Calculated properties

* Mo((CH3)3CN)Cl2(ads) → MoCl2(ads) + (CH3)3CN(ads) on Mo(110): optB88-vdW//rev-vdW-DF2 (remark: this method puts whole depositions too far uphill; a bond is so stretched that an adsorbate may be little more than its pieces) reaction energy (each species adsorbed separately) -0.93 eV
* the reaction RuHF4* + H* → RuF4* + H2* on Ru(0001): RPBE//rev-vdW-DF2 (remark: this method puts whole depositions too far uphill) reaction energy (each species adsorbed separately) 0.43 eV
* H-terminated Si(110) (one H per surface Si atom), etch step (*Si)(*SiH)SiH2 + H(g) → (*Si)SiH3 + *SiH• (H• breaking the Si-Si chain bond; once the site has reacted with 1 H2), in-plane cell area of 1.25 nm²: HSE06-D3(BJ)//r2SCAN+rVV10 (remark: not checked against measurements) reaction energy (from the separated reactants to the product, at the best site found) -0.93 eV
* SiH2F_ads → SiHF_ads + H_ads on silicon-terminated NiSi2(111): optB88-vdW//rev-vdW-DF2 (remark: not checked against measurements) reaction energy (each species adsorbed separately) 0.08 eV
* elementary step SiCl3N(CH3)2* + * → N(CH3)2* + SiCl3* on Si-terminated TaSi2(10-12): rev-vdW-DF2 (remark: not checked against measurements) reaction energy (each species adsorbed separately) -0.87 eV
* amorphous SiO2 surface bearing 4.1 OH groups per nm², reaction OH* + iPrOH → OiPr* + H2O (iPrOH = isopropanol), supercell area of 1.45 nm²: optB88-vdW//r2SCAN+rVV10 (remark: not checked against measurements; one patch of a glass that a learned potential made; the slab has a lower form) reaction energy (from the separated reactants to the separated products) -0.22 eV
* amorphous Al2O3 with 7.2 OH per nm², reaction imidazole → N2C3H3* + H* (by N-H scission), 1.11 nm² cell: rev-vdW-DF2//r2SCAN+rVV10 (remark: not checked against measurements; one patch of a glass that a learned potential made; the product is barely a minimum; the slab has a lower form) reaction energy (from the separated reactants to the adsorbed products) 0.36 eV
* W(C2H4)Br(ads) → W(C2H4)(ads) + Br(ads) on the W(110) surface: RPBE//rev-vdW-DF2 (remark: this method puts whole depositions too far uphill) reaction energy (each species adsorbed separately) 0.41 eV
* bare TiSi2 (C54) (001), reaction Hf(OiPr)4 → Hf(OiPr)3* + OiPr* (with further changes of bonds; Hf(OiPr)4 = tetraisopropoxohafnium), supercell area of 1.57 nm²: rev-vdW-DF2//r2SCAN+rVV10 (remark: not checked against measurements; other bonds change too; the slab has a lower form) reaction energy (from the separated reactants to the adsorbed products) -3.64 eV
* the reaction Ta(NH2)Br2* + H* → Ta(NH2)Br* + HBr* on N-terminated ε-TaN(10-11): RPBE//rev-vdW-DF2 (remark: this method puts whole depositions too far uphill) reaction energy (each species adsorbed separately) 1.97 eV
* reaction CHCHCHC(C)CH* → CHCHCH* + CHCC* on Ni-terminated δ-Ni2Si(100) (axes b < a < c): optB88-vdW//rev-vdW-DF2 (remark: not checked against measurements) reaction energy (each species adsorbed separately) 0.52 eV
* the reaction IrCp(CO)* → Ir(CO)* + (Cp)* on Ir(111): r2SCAN+rVV10//rev-vdW-DF2 (remark: this method puts whole depositions too far uphill) reaction energy (each species adsorbed separately) 0.08 eV
* Ni(PF3)2* → Ni(PF3)* + PF3* on Al/Ni-terminated NiAl(110): r2SCAN+rVV10//rev-vdW-DF2 (remark: this method puts whole depositions too far uphill) reaction energy (each species adsorbed separately) 0.35 eV
* N2* → 2 N* on Cu(111): RPBE//rev-vdW-DF2 (remark: not checked against measurements) reaction energy (each species adsorbed separately) 3.40 eV
* hydroxylated m-HfO2(001), OH_br density = 7.6 nm⁻² (br = bridging), reaction O-H* + (O)2HfCl2* → (O)3HfCl* + HCl (later ligand exchange; following O-H* + HfCl4 → O-HfCl3* + HCl and then O-H* + O-HfCl3* → (O)2HfCl2* + HCl; the grafted Hf is bonded to three O of the surface; one surface proton has also moved), surface supercell of 1.06 nm²: rev-vdW-DF2//r2SCAN+rVV10 (remark: not checked against measurements; may be largely strain) reaction energy (to the separated products) 1.57 eV, reaction energy (to the adsorbed products, before desorption) 1.25 eV, desorption energy of the gaseous product 0.32 eV
* β-Si3N4(0001) surface terminated with 6.0 OH nm⁻² and 6.0 NH nm⁻², reaction C4H12NOSi* + H* → C4H13NOSi at a full inhibitor layer of bis(dimethylamino)dimethylsilane (bound by SiMe2(NMe2)2 + H* → SiC4H12N* + C2H7N; 2.0 per nm²), supercell area of 1.50 nm²: r2SCAN+rVV10 (remark: this method missed its lab check on layers' densities and losses; the product isn't quite the equation's; the slab has a lower form) reaction energy (to the separated products) 4.50 eV
* Ge(111) with one Cl on each top Ge atom, etch step (*Ge)2GeCl2 → the surface without it + GeCl2(g) (GeCl2 leaving; once the site has reacted with 1 HCl), cell area 1.25 nm²: RPBE//r2SCAN+rVV10 (remark: not checked against measurements; includes the strain of a crowded layer) reaction energy (to the adsorbed products, before desorption) -0.38 eV
* dissociation of adsorbed BO into adsorbed B and O on Al-terminated θ-CuAl2(001): r2SCAN+rVV10//rev-vdW-DF2 (remark: not checked against measurements) reaction energy (each species adsorbed separately) -0.74 eV
* monolayer MoS2, with one top S in 16 missing, etch step Br2(g) → Br (held as an anion, near the surface but with no covalent bond to it) + Br (on 3 Mo) (Br2 breaking its Br-Br bond), 1.40 nm² cell: RPBE//r2SCAN+rVV10 (remark: not checked against measurements) reaction energy (from the separated reactants to the product) -0.86 eV
* HCO(ads) → CH(ads) + O(ads) on the Rh(211) surface: optB88-vdW//rev-vdW-DF2 (remark: not checked against measurements) reaction energy (each species adsorbed separately) -0.37 eV
* elementary step CoCl2* + SiH3* → CoCl* + SiH3Cl* on Si-terminated CoSi2(111): RPBE//rev-vdW-DF2 (remark: this method puts whole depositions too far uphill) reaction energy (each species adsorbed separately) 0.41 eV
* otherwise clean Si0.75Ge0.25(001)-(2×1) strained to the Si lattice constant (−1.0%), reaction H* + H* → H2(g) (recombinative desorption) at the two atoms of one dimer (Ge-H and Ge-H), surface supercell of 2.36 nm²: r2SCAN+rVV10 (remark: not checked against measurements; one random arrangement of the alloy; other bonds change too; the surface rearranged as it relaxed) reaction energy (to the separated products) 1.27 eV, reaction energy (to the adsorbed products, before desorption) 1.20 eV, desorption energy of the gaseous product 0.07 eV
* native oxide of tungsten, modeled as amorphous WO3 with 4.1 OH per nm², reaction Ru(EtCp)2 → Ru(EtCp)* + EtCp* (Ru(EtCp)2 = bis(ethylcyclopentadienyl)ruthenium), supercell area of 1.46 nm²: HSE06-D3(BJ)//r2SCAN+rVV10 (remark: not checked against measurements; one patch of a glass that a learned potential made) reaction energy (from the separated reactants to the adsorbed products) 0.98 eV
* reaction Ti(N(CH3)2)(NH3)* → Ti(N(CH3)2)(NH2)* + H* on N/Ti-terminated TiN(100): RPBE//rev-vdW-DF2 (remark: this method puts whole depositions too far uphill) reaction energy (each species adsorbed separately) -0.69 eV